With HSE06 (partly with r²SCAN force constants) + T-matrix, we obtain for Cl substituting for As (ClAs) in zinc-blende indium(III) arsenide (charge +2) (remark: not checked against measurements; the defect's scattering is probably a little low; a charged defect's resonance can depend on the cell's size) a lowest phonon resonance frequency (sharp or broad resonance) in the scattering phase shifts of 1.2 THz.
With PBEsol ΔSCF on r²SCAN+rVV10 geometries, we obtain for a C atom (bonded to 2 H and C, and to Hf of the surface) of intact adsorbed AlEt3 on fluorinated monoclinic HfO2(-111), with 18.3 F per nm² (coverage 0.76 per nm²) (remark: its lab check passed, but had no case like this; the surface is metastable, as it has a lower form; partly dissociated, with a bond stretched by over 18%; a bond of the surface opens) a C 1s core-level binding energy (CLBE, from the surface's pre-adsorption vacuum level, aligned to one measured peak) of 290.26 eV.
With HSE, we obtain for a Ta–Si defect pair (TaZr–SiZr) in monoclinic zirconium dioxide in P21/c, monoclinic (charge 0, spin 1/2, about C1 symmetry, nucleus: Ta with 7 O at 1.95 to 2.27 Å, part of the defect, 3.74 Å from the atom with the most spin) (remark: transition-metal guests' couplings missed their lab check; this charge is never the stable one; the isotropic part lacks core polarization; in a test radical the isotropic part was over 25% off the all-electron value) a tantalum-181 axial hyperfine constant (A∥ − a)/2 of -1.01 MHz.
With HSE, we obtain for an extra carbon atom in an interstitial position near the SiO2/SiC(1-100) boundary (4H polytype) (1.0 Å into the amorphous SiO2 from interface 2, bonded to 1 C + 3 Si at charge +2, bonded to 1 C + 2 Si at charge -2) (remark: one site in one model; the defect moves or rebonds away from this site) a net spin polarization N↑ − N↓ in charge state 0 of 0.00 μ_B, a closest-neighbor bond length of the C atom, to O, charge state 0 of 1.218 Å and a net atomic charge on the C atom from IAO population analysis, charge state 0 of 0.58 e.
Calculations on antipolar orthorhombic (Pbca) HfO2 with N on 3.12% of the anion sites and compensating vacancies on 1.56% of the O sites (clamped to the polar phase's (111) plane at 0% biaxial strain, in its own lowest orientation, Hf32O61N2 cell) with r²SCAN (remark: not checked against measurements) yield a relative energy with respect to the ferroelectric Pca2_1 film of -12.9 meV per formula unit.
Calculations on a Mg–B defect pair (MgAl–BAl) in wurtzite aluminum nitride in P63mc, hexagonal (charge 0, spin 1/2, about Cs symmetry, nucleus: N with 4 Al at 1.88 to 1.89 Å, 2.9 Å from the atom with the most spin, mean of 2 alike) with HSE yield an isotropic hyperfine parameter A_iso of ¹⁴N of 3.67 MHz, a ¹⁴N dipolar HFCC A_dip (A∥ = A_iso + 2A_dip) of 2.24 MHz, a ¹⁴N nuclear quadrupole coupling constant of -0.15 MHz, a quadrupole asymmetry parameter of 0.86, a net spin within the atom's Voronoi cell of 0.038 electrons and a N_s↑ − N_s↓ in the atom's PAW sphere of 0.002 electrons.
Calculations on dissociation of adsorbed Ni(CH2CHCH2)2 into Ni(CH2CHCH2)(CH2CCH2)* and H* on Si-terminated NiSi2(111) bearing 5.2 CH2CHCH2 per nm² (1.15 nm² cell) with r²SCAN+rVV10//rev-vdW-DF2 (remark: the same calculation in rev-vdW-DF2 missed its lab check on clean surfaces' barriers; the layer has a lower arrangement that the search missed; the surface itself rearranges; the search may have missed a lower arrangement of the layer; it binds differently on the clean surface) yield a TS energy shift, covered minus clean surface, gas-referenced of 3.42 eV.
With B3LYP-D4/C-PCM, we obtain for the third intermediate in the aqueous cleavage of the Si-Si bond of Si(SiH3)F2-SiH3 (a cluster model of silicon) by HF2⁻ (4 further explicit waters, etchant at 1 mol/L, associative path; at this point: with the bond broken and a new group on the center) a Si–Si distance to the leaving group of 5.434 Å.
With r²SCAN, we obtain for an extra Y atom in amorphous Si2N2O (Fermi level at mid-gap) (remark: not checked against measurements; a learned potential made the glass; the guest binds to a flaw of the glass in some cells) an energetically favored charge state of 1 e.
Calculations on the gas-phase oxidative addition Mo(C6H6)(CO)2 + SiH2Cl2 → Mo(SiH2Cl)(C6H6)Cl(CO)2 with ωB97M-V//ωB97X-D3(BJ) (remark: this method missed its lab check on activation energies; part of the path wasn't followed, so the barrier may be higher) yield an activation enthalpy at 298 K relative to the separated reactants on the singlet surface of -50.6 kJ mol⁻¹.
With harmonic transition-state theory on r²SCAN+rVV10//rev-vdW-DF2, we obtain for adsorbed SiHCl3 → adsorbed SiHCl2 + adsorbed Cl on Ni/Si-terminated NiSi(111) bearing 0.6 iPr-dad ligands per nm² (1.54 nm² cell, iPr-dad: 1,4-diisopropyl-1,4-diazabutadiene) (remark: the same calculation in rev-vdW-DF2 missed its lab check on clean surfaces' barriers; the path may rise further; only an estimate, as no saddle converged) a log10(k_1/s⁻¹), forward step, T = 200 °C of 9.8, a log10(k_1/s⁻¹), forward step, T = 300 °C of 10.1, a log10(k_1/s⁻¹), forward step, T = 400 °C of 10.4 and a log10 k_b (s⁻¹ per site, unit coverages) at 300 °C of -4.6.
Calculations on the product complex for the gas-phase ligand-exchange reaction ReCl5 + SiH(CH3)3 → ReHCl4 + SiCl(CH3)3 (triplet) with ωB97X-V yield a rhenium–chlorine distance for the bond that the reaction cleaves of 2.72 Å, a Mayer bond order of the Re–Cl bond broken in the reaction of 0.37, a silicon–hydrogen distance for the bond that the reaction cleaves of 3.75 Å, a Mayer bond order of the Si–H bond broken in the reaction of 0.00, a r(Re–H) for the bond made in the reaction of 1.63 Å and a Re-H MBO (bond formed on reaction) of 0.92.
Calculations on the protonolysis reaction Ta(CH3O)4(NH2)(g) + NH3(g) → Ta(CH3O)3(NH2)2(g) + CH3OH(g) with ωB97X-D3(BJ) yield a change in entropy from reactants to products at 298 K and 1 bar of 9.4 J/(mol K) and a ΔZPVE from reactants to products of 1.3 kJ mol⁻¹.
Calculations on the reaction Ti(CH3)* → Ti* + CH3* on Si/Ti-terminated C54-TiSi2(131) (axes a < b < c) with r²SCAN+rVV10//rev-vdW-DF2 (remark: this method puts whole depositions too far uphill) yield a Δ_rE for separately adsorbed species of 0.48 eV.
With HSE06-D3(BJ)//r²SCAN+rVV10, we obtain for the etch step *AsH2 + *AsH → *As + AsH3(g) (AsH3 forming from AsH2 and a neighbouring AsH; once the site has reacted with 3 HBr) on bare In0.5Ga0.5As(110) slab (1.46 nm² cell) (remark: not checked against measurements; a higher saddle may lie on the way; the alloy is an ordered stand-in; the initial surface may have a lower form) an E_act of 1.99 eV.
Calculations on oxygen vacancy with incorporated hydrogen near the interface between amorphous ZrO2 and the amorphous Al2O3 beneath it (0.1 Å into the amorphous Al2O3 from interface 1) with r²SCAN (remark: one site in one model; includes a wider rearrangement of the stack; a lower structure may be missing; the passivant doesn't stay bonded at the defect; binding against interstitial H probably comes from the glass's unlike sites, not an attraction; its depth differs with its charge; not checked against measurements) yield a binding energy (positive if bound) relative to interstitial H 4.7 Å into the amorphous Al2O3, Fermi level at mid-gap of amorphous ZrO2 of 0.40 eV.
Calculations on N on Si's site near the interface of pseudomorphic Si0.75Ge0.25 on Si(001) (7.9 Å into the Si0.75Ge0.25 from interface 1, at a site bonded to 1 Ge + 3 Si) with HSE (remark: one site in one model; this method missed its lab check) yield an effective U for charge state 0 of 0.42 eV.
Calculations on the reaction Y-O-H* + ZrCl4 → Y-O-ZrCl3* + HCl (next cycle's ligand exchange; following O-H* + YCp3 → O-Y(C5H5)2* + CpH and then O-Y(C5H5)2* + H2O → O-Y(C5H5)(OH)* + CpH and then O-Y(C5H5)(OH)* + H2O → O-Y(OH)2* + CpH; the grafted Y is bonded to three O and one OH of the surface) on α-cristobalite SiO2(101) with a single-silanol surface concentration of 4.9 × 10¹⁴ cm⁻² (1.63 nm² cell) with RPBE//r²SCAN+rVV10 (remark: not checked against measurements; a surface group had already gained or lost an atom, unlike in the equation; includes a rearrangement of the surface; the starting fragment isn't quite the equation's) yield an energy change on reactant adsorption (adsorbed minus separated) of -1.22 eV.
With RPBE//rev-vdW-DF2, we obtain for Si2Cl6* dissociation to SiCl2SiCl3* and Cl* on the Co/Si-terminated CoSi(100) surface at a preadsorbed CO coverage of 3.4 nm⁻² (1.17 nm² cell) (remark: any barrier to entering the layer is left out) an energy of the activated complex relative to the reactant in the gas phase of 1.18 eV.
With TASK, we obtain for an O vacancy near the interface of orthorhombic Hf0.5Zr0.5O2(100) on amorphous Al2O3 (4.6 Å into the orthorhombic Hf0.5Zr0.5O2 from interface 2, at a site bonded to 1 Hf + 2 Zr) (remark: one site in one model; the same calculation in HSE06 missed its lab check) a CTL (+2/+1) relative to the o-Hf0.5Zr0.5O2 VBM of 3.17 eV, a CTL (+1/0) relative to the o-Hf0.5Zr0.5O2 VBM of 3.72 eV and a CTL (0/-2) relative to the o-Hf0.5Zr0.5O2 VBM of 4.75 eV.
Calculations on a Ti–Be defect pair (TiSi–BeSi) in 4H-silicon carbide in P63mc, hexagonal (on the hexagonal site of Si and the quasi-cubic site of Si, net spin 2 μB at charge 0 and 1 μB at charge -1) with DD-r²SCAN (remark: the spin is unsure) yield a ΔQ (0/-1) of 1.01 amu^½ Å and a peak atomic displacement for the 0/-1 charge-state pair of 0.21 Å.
With r²SCAN+rVV10, we obtain for the band of the symmetric C-H stretch of CH2 bonded to C and N (the higher in wavenumber of 2 such; one mode per cell) at the reacting site after the step O-H* + Hf(NEtMe)4 → O-Hf(NEtMe)3* + HNEtMe on (OH + H)/Si(100)-(2×1) with one pair on every dimer and all pairs oriented alike along the row (1.2 nm² cell) (remark: not checked against measurements; the product may have lower forms) an IR intensity per cell with the field normal to the surface of 7.9 km/mol.
Calculations on Si (Fd-3m) with O on 1.56% of the Si sites (7.7×10²⁰ cm⁻³) (periodic array of neutral dopants, at the undoped r2SCAN lattice, site symmetry mm2, no spin-orbit coupling) with LAK on r²SCAN geometries (remark: not checked against measurements) yield a shift of the lowest VBM sublevel (doped − undoped) of -0.143 eV, a spectral weight in the lowest-energy level arising from valence band edge splitting of 53 %, a shift caused by doping in the second lowest of the levels split from the top of the valence band of 0.044 eV, a spectral weight of the second-lowest VBM-derived level of 30 %, a shift upon doping of the third-lowest split VB-edge level of 0.901 eV and a spectral weight of level 3 (third-lowest in energy) of the split valence band edge of 9 %.
Calculations on F on O's site next to P on Si's site in ZrSiO4 in I41/amd (charge -1, spin 1/2, about C1 symmetry, nucleus: Zr with 7 O at 2.14 to 2.33 Å and 1 F at 2.18 Å, with the most spin) with DD-PBE0 on HSE06 geometries (remark: hardly checked against measurements for such a metal; this charge is never the stable one; much of the isotropic part may be the PAW potential's error; the isotropic part is numerically unsure by about 3 MHz; the orbital term is left out, and may be large; the isotropic part lacks core polarization) yield a ⁹¹Zr Fermi contact term A_iso of 74.8 MHz.
Calculations on Y-doped polar orthorhombic HfO2 (Pca2₁) with Y on 6.25% of cation sites and charge-compensating vacancies on 1.56% of O sites ((001) film at -2% biaxial strain, one quasi-random Hf30Y2O63 cell, uniform polarization reversal with the polar and spacer layers swapping roles) with GGA-PBEsol (remark: the same calculation in r2SCAN+rVV10 missed its lab check; real films switch at far lower fields) yield an intrinsic switching field from the maximum slope of the energy path, forward of 13.8 MV/cm and an E_c (intrinsic, max. path slope, backward) of 10.5 MV/cm.
Calculations on an extra B atom in amorphous TiN (in one cell, at the highest saddle of the easiest endless path, with nearby atoms N 1.43, Ti 2.33, Ti 2.36, Ti 2.38, Ti 2.38, Ti 2.76, Ti 2.84 Å away) with r²SCAN (remark: a learned potential made the glass; no mode is imaginary here, as the unstable one also moves the host) yield a frequency of the lowest of three localized B vibrations with the host held fixed of 323 cm⁻¹, a middle of the three B normal-mode frequencies in a rigid host of 377 cm⁻¹ and a highest of the three local vibrational mode (LVM) frequencies of B in the frozen host of 872 cm⁻¹.
With r²SCAN, we obtain for Y,Nb:HfO2, orthorhombic Pbcn, 6.25% Y + 6.25% Nb on cation sites (clamped to the polar phase's (001) plane at 0% biaxial strain, in its own lowest orientation, one quasi-random Hf28Y2Nb2O64 cell) (remark: not checked against measurements) a smallest of the three pseudocubic lattice parameters of 5.043 Å, a second-longest pseudocubic lattice parameter of 5.257 Å and a max(a_pc, b_pc, c_pc) of 5.647 Å.
Calculations on a Ga atom (bonded to 5 O; to 6 O without the defect; 3.38 Å from the defect) at an O vacancy holding one H (charge +1; as H on metal; the missing O was bonded to 3 Ga; nearest metals Ga at 1.7 Å, Ga at 1.8 Å, Ga at 2.6 Å, Ga at 3.3 Å and Ga at 3.4 Å) in amorphous GaZnO_x (Ga/Zn = 5/1) with HSE06 on r²SCAN geometries (remark: such values missed their lab check; a learned potential made the glass; includes a lasting rearrangement of the glass) yield a quadrupole interaction constant C_Q of the ⁷¹Ga nucleus of 24.8 MHz.
Calculations on MoS2 (2H polytype, P63/mmc) containing 5.8×10²⁰ P atoms per cm³ on 1.56% of its S lattice sites (bulk layered crystal, periodic array of neutral dopants, at the undoped r2SCAN+rVV10 lattice, no spin-orbit coupling) with HSE06 on r²SCAN+rVV10 geometries (remark: this method missed its lab check) yield an optical effective mass of the undoped host at the same hole concentration in the rigid-band approximation of 0.790 m_0 and an unscreened plasma frequency ħω_p (rigid-band model of the undoped host, same hole density) of 1.00 eV.
With LAK with a full core hole on r²SCAN geometries, we obtain for an O atom (neighbours Ga at 2.04 Å (which has 5 O), In at 2.25 Å (6 O), In at 2.28 Å (6 O), In at 2.32 Å (6 O)) in amorphous InGaO_x (In/Ga = 2/1) (defect-free, quenched sample 6, 1 eV broadening, energy scale calibrated to ZnO's measured peak) (remark: not checked against measurements; a learned potential made the glass) an oxygen K-edge photoabsorption cross section at peak 1 of 2 of 1.05 Mb and a maximum cross-section σ_max of O K-edge absorption peak 2 of 2 of 0.77 Mb.
Calculations on a H–Zr defect pair (H_i–Zr_Y) in cubic yttria in Ia-3, cubic (charge 0, on the Y site with 6 O at 2.28 Å, atom: Y with 6 O at 2.23 to 2.43 Å and 1 H at 2.28 Å, 2.3 Å from the defect) with r²SCAN ΔSCF (remark: such values missed their lab check, which had only other elements) yield a ΔE_B(Y 3d) relative to the same site in the perfect lattice of 0.05 eV, a ΔE_B(Y 3d) relative to the perfect-crystal Y site average of 0.02 eV, an initial-state contribution to the Y 3d core-level shift relative to the same site in the perfect crystal of 0.12 eV and a core-hole screening component of the yttrium 3d XPS chemical shift vs. the same crystallographic site in the defect-free crystal of -0.07 eV.
With ωB97M-V//ωB97X-D3(BJ), we obtain for the gas-phase dissociative ionization Mo(CO)4(py) + e⁻ → Mo(CO)4 + C5H5N⁺ + 2 e⁻ (py: pyridine) (remark: not checked against measurements) a thermochemical reaction threshold ΔE(0 K) of 10.50 eV.